DFT results

| Crystal | Space group | Case | Theory | Remark | Result |
|---|---|---|---|---|---|
| L12 PtPd3 | - | -3% biaxial strain in the (001) plane | DFT-LDA | doubtful | average electron speed at the Fermi level 2.605 10⁵ m/s |
| In5PAs2Sb2 | #12 | - | HISS | - | density of electronic states g(E) within roughly 0.2 eV on either side of the Fermi level 0.340 states/eV per atom |
| Rb2Zn2OSe2 | #12 | - | DFT (r2SCAN) | - | formation energy from the elements -1.29 eV atom⁻¹ |
| CaFe2Al3 | #123 | +3.38% shear strain between [110] and [001] | DFT (r2SCAN) | - | average nearest-neighbour interatomic distance 2.628 Å; shortest Ca–X distance (X in the first shell) 3.108 Å; largest Ca–ligand distance in the first coordination shell 3.270 Å |
| Sc4Fe3RuIn4 | #44 | - | hybrid DFT (HSE06) | - | maximum atom-resolved spin moment 2.720 μ_B |
| SrPbTi2SnO8 | #8 | on the lattice of SrCaTi2SnO8 | SCAN0 | - | calculated band-gap energy 4.27 eV |
| I2Br | P1 | - | PBEsol+D3(BJ) | doubtful: it relaxed to a cell whose proportions differ from the given one's by over 8% | atomic volume 35.8 Å³ per atom |
| Cd2Zn4S3Se3 | P3m1 | - | DFT (PBEsol) | doubtful | relative permittivity εr (electronic contribution, averaged over directions) 7.069; static refractive index n(0) averaged over directions 2.659 |